Computed values

Calculations on a surface Ru atom (bonded to 9 Ru, and to O of the adsorbate; 0.1 Å above the adsorbate-free surface's top heavy atom; one of 3 alike) beside intact adsorbed Ti(OiPr)4 on clean Ru(0001) (coverage 0.63 per nm²) with r2SCAN+rVV10 yield a shortest bond length Ru-Ru of 2.61 Å, a longest bond length Ru-Ru of 2.82 Å and a bond length Ru-O (to the adsorbate) of 2.14 Å.